| formula | space group | case | method | calculated band gap [eV] |
|---|---|---|---|---|
| BiSe (bismuth monoselenide) | P63mc | - | HSE06 | 0.00 |
| PbTi2C MAX phase | - | +0.75% (0001) biaxial strain | PBE | 0.00 |
| InBe3 | P-6m2 | - | LDA+SOC | 0.00 |
| Zn4Mg3O7 | R3m | R3m configuration, 14% heteroatomic pairs | PBE+D3 | 1.06 |